compound & symmetry & method & result \\
\hline
LaMg2CrN4 & Pmn21 & r2SCAN & electron density of states mass 4.0 m_e; effective density of conduction states at 300 K 2e+20 per cm³; distance to the next conduction band of its spin 0.00 eV; distance to the conduction bottom of the other spin 0.79 eV; hole mass 4.2 m_e; hole density of states mass 6.6 m_e \\
monoclinic ZnCdO$_{2}$ & Pc & r2SCAN & electron density of states mass 0.15 m_e; effective density of conduction states at 300 K 1.5e+18 per cm³; distance to the next conduction band 4.51 eV; hole mass 1.5 m_e; hole density of states mass 4.6 m_e; effective density of valence states at 300 K 2.5e+20 per cm³ \\